Computed values

* V<sub>3</sub>TeI<sub>4</sub>Br<sub>3</sub> (P1): r2SCAN+U+rVV10 electron affinity of the monolayer 5.37 eV, single-layer total magnetization 6 μB per formula unit, out-of-plane distance between a layer's outermost nuclei 3.40 Å, bulk interlayer spacing 6.51 Å, shortest interlayer contact distance d<sub>min</sub> 3.92 Å
* PuSe<sub>2</sub>Br<sub>2</sub> (P-1): r2SCAN+rVV10 electron affinity of the monolayer 5.65 eV, single-layer total magnetization 4 μB per formula unit, out-of-plane distance between a layer's outermost nuclei 4.33 Å, bulk interlayer spacing 6.57 Å, shortest interlayer contact distance d<sub>min</sub> 3.56 Å